Q: What does PBEsol+D3(BJ) give for AsS$_{3}$F in Pc, monoclinic (remark: doubtful: it includes the strain energy of another functional's geometry)?
A: The formation enthalpy is -0.42 eV/atom.

Task: estimate the r2SCAN+D4 result for Cs$_{2}$NaBi in P6$_{3}$/mmc, hexagonal.
Answer: formation enthalpy -0.50 eV/atom